Computed values

Q: What does rev-vdW-DF2 give for a stack of α-In2Se3-type In2S3 (fourfold side down), α-In2Se3-type In2S3 (fourfold side up) and α-In2Se3-type In2S3 (fourfold side down) (bottom to top) in AbBcA BcAaB AbBcA stacking (sites lettered from the bottom, anions in capitals) (remark: not checked against measurements)?
A: The valence band maximum relative to the vacuum above is -7.043 eV and the conduction band minimum relative to the vacuum above is -6.314 eV.

Task: estimate the HSE06 (partly with r2SCAN force constants) + T-matrix and Boltzmann transport result for a Pt atom occupying an In lattice site (PtIn) in bixbyite indium oxide (space group Ia-3) (In(S6) site, q = +1, without phonon-carrier scattering, n_def = 1e20 cm⁻³) (remark: the same calculation in r2SCAN missed its lab check on dopants that give free carriers; the defect's scattering is probably a little low).
Answer: lattice thermal conductivity at 200 K 20.0 W/(m K), lattice thermal conductivity at 400 K 8.89 W/(m K) and lattice thermal conductivity at 600 K 6.03 W/(m K)

Task: estimate the r2SCAN+rVV10 result for the band of the symmetric Si-H stretch of SiH2 bonded to I and O (one mode per cell) at the reacting site before the step O-SiH2I* + H2O → O-SiH2(OH)* + HI (earlier: SiH2I2 binds at O-H and loses I as HI) on α-cristobalite SiO2(101) with 4.9 single silanols per nm² (1.6 nm² cell).
Answer: mean length of the stretching bonds 1.472 Å and Cartesian force constant between the bond's two atoms (along the bond) 17.8 eV/Å²

Task: estimate the r2SCAN+rVV10 result for the band of the antisymmetric Si-C stretch of CH3 bonded to Si (mixed with the rock of CH3 bonded to Si; one mode per cell) at the reacting site after the step Si-H* + SiMe3(NMe2) → Si-SiMe3* + HNMe2 on fully H-covered Si(110) surface (one terminal H per first-layer Si) (supercell cross-section 1.3 nm²) (remark: the product may have lower forms).
Answer: mean length of the stretching bonds 1.876 Å, Cartesian force constant between the bond's two atoms (along the bond) 13.8 eV/Å² and share of the named motion in the band 49 %

Task: estimate the rev-vdW-DF2 result for Ir(EtCp)(chd) adsorbed on Ir(111) precovered with 5.6 NH per nm² (1.61 nm² cell, chd: 1,3-cyclohexadiene) (remark: the layer has a lower arrangement that the search missed; the search may have missed a lower arrangement of the layer).
Answer: net Bader charge on the adsorbate -0.03 e, work function change on adsorption -0.10 eV and highest harmonic wavenumber of the adsorbate 3141 cm-1

Task: estimate the LAK on r2SCAN geometries result for an O atom (bonded to 1 In, 1 Ga and 1 Zn; 2.96 Å from the defect) at an O vacancy holding one H (charge +1; as H on metal; the missing O was bonded to 2 In and 2 Zn; nearest metals Zn at 2.0 Å, In at 2.2 Å, In at 2.2 Å, Zn at 2.5 Å and Zn at 3.5 Å) in a-InGaZnO (In:Ga:Zn = 2:1:1) (remark: such values missed their lab check; a learned potential made the glass).
Answer: quadrupole coupling C_Q of ¹⁷O 3.24 MHz

Task: estimate the CCSD(T)//ωB97X-D3(BJ) result for the gas-phase dissociative electron attachment e⁻ + GaEtCl → GaCl + C2H5⁻ (remark: not checked against measurements).
Answer: thermochemical threshold energy at 0 K 0.89 eV

Task: estimate the hybrid DFT (HSE06) result for Ti on Zr's site in monoclinic ZrO2 (space group P21/c) (charge -2, spin 1, about C1 symmetry, nucleus: Ti with 7 O at 2.15 to 2.35 Å, part of the defect and with the most spin) (remark: transition-metal guests' couplings missed their lab check; the orbital term is left out, and may be large).
Answer: axial ⁴⁷Ti hyperfine coupling b (A∥ = a + 2b) -2.96 MHz

Task: estimate the rev-vdW-DF2//r2SCAN+rVV10 result for 4H-SiC(0001), with one H on each top Si atom, after adsorbing 1.0 O per nm² (0.98 nm^2 surface supercell) (remark: on the hexagonally stacked one of this polytype's two terraces; r2SCAN+rVV10 missed its lab check on level shifts).
Answer: shift of the vacuum level from the unmodified surface (against the potential deep in the slab) -0.10 eV

Q: What does r2SCAN+rVV10 give for the band of the bend of NH bonded to two Si (the lower in wavenumber of 2 such; 2 modes per cell) at the reacting site before the step N-H* + MoF6 → N-MoF5* + HF on β-Si3N4(0001) with surface densities of 6.0 nm⁻² for NH2 and 6.0 nm⁻² for NH (supercell cross-section 1.5 nm²) (remark: such values missed their lab check in r2SCAN+rVV10)?
A: The harmonic wavenumber of the band's lowest mode is 774 cm-1 and the harmonic wavenumber of the band's highest mode is 780 cm-1.

Q: What does optB88-vdW//r2SCAN+rVV10 give for the reaction Mo(NMe2)4 → C8H23MoN4* + H* (by C-H scission; Mo(NMe2)4 = tetrakis(dimethylamido)molybdenum) at a full inhibitor layer of butanethiol (bound by BuSH → C4H9* + S* + ½ H2; 2.7 per nm²) on clean (110) surface of tungsten (simulation cell cross-section 1.48 nm²) (remark: not checked against measurements)?
A: The transition-state energy (relative to the separated reactants) is -0.07 eV, the activation barrier (from the adsorbed state) is 1.11 eV, the shift of the transition-state energy by the inhibitor (inhibited less uninhibited surface, each at its best site) is 3.57 eV and the reaction energy (from the separated reactants to the adsorbed products) is -0.72 eV.

Q: What does HSE06 on r2SCAN geometries give for Al-doped In2O3 (Ia-3, 6.25% of In sites substituted, 1.9×10²¹ cm⁻³) (ordered neutral dopants, site CN = 6 (O neighbors), undoped-host lattice (r2SCAN), site sym. -3, w/o SOC) (remark: not checked against measurements; another form is close in energy, and other methods may prefer it)?
A: The shift of the valence band edge on doping (aligned at the host's cores) is 0.050 eV, the spectral weight kept by the valence band edge is 88 %, the share of the valence band edge on Al is 0.1 %, the shift of the conduction band edge on doping (aligned at the host's cores) is 0.053 eV, the spectral weight kept by the conduction band edge is 100 % and the share of the conduction band edge on Al is 1.7 %.

Task: estimate the r2SCAN+rVV10 result for the reaction 1/2 H2(g) → H(surface) on initially clean diamond(100)-(2×1) with symmetric dimers after adsorption of 7.9 H atoms per nm² (1.01 nm^2 surface supercell) (remark: this method missed its lab check on metals; r2SCAN+rVV10's magnetism here may be an artefact).
Answer: mean reaction energy (from zero up to this coverage) -2.06 eV and mean reaction energy (from 4.0 per nm² up to this coverage) -2.05 eV

Q: What does ωB97M-V//ωB97X-D3(BJ) give for the gas-phase dissociation SiMe2(OSiMe3)⁻ → SiMe(OSiMe3)⁻ + CH3 (remark: not checked against measurements)?
A: The dissociation energy at 0 K is 3.23 eV.

Q: What does RPBE//rev-vdW-DF2 give for the dissociation step *CHC(C)O → *CCO + *CH on the (110) facet of Mo (remark: not checked against measurements)?
A: The reaction energy (each species adsorbed separately) is -0.98 eV.

Task: estimate the DFT (r2SCAN) result for an In atom (bonded to 5 O; 3.69 Å from the defect) at an O vacancy holding one H (charge +1; as H on metal; the missing O was bonded to 2 In and 2 Ga; nearest metals Ga at 2.0 Å, In at 2.1 Å, Ga at 2.3 Å, In at 2.7 Å and Ga at 3.3 Å) in a-InGaO (In:Ga = 3:1) (remark: such values missed their lab check, which had only other elements; a learned potential made the glass; the sign means little, as η is near 1).
Answer: quadrupole coupling C_Q of ¹¹⁵In 213 MHz and field-gradient asymmetry η 0.99